Calculated properties

| formula | symmetry | case | functional | QTAIM charge of the Sr atom with the defect in the +1 charge state [e] | QTAIM charge of the Sr atom with the defect in the -1 charge state [e] |
|---|---|---|---|---|---|
| zinc-blende AlP | F-43m | Sr on Al's site | r2SCAN | 1.42 | 1.37 |